DFT results

At the hybrid DFT (HSE06) level, the La-H pair (La_Hf–H_i) in baddeleyite-type hafnium dioxide (charge -1, spin 1/2, about C1 symmetry, nucleus: Hf with 7 O at 2.05 to 2.26 Å, 3.46 Å from the atom with the most spin) (remark: hardly checked against measurements for such a metal; this charge is never the stable one; the orbital term is left out, and may be large; the isotropic part lacks core polarization) shows a smallest-magnitude principal value of the ¹⁷⁷Hf hyperfine tensor of 11.5 MHz, a ¹⁷⁷Hf principal hyperfine coupling constant (middle by magnitude) of 12.6 MHz and a principal component of A(¹⁷⁷Hf) with the largest absolute value of 13.0 MHz.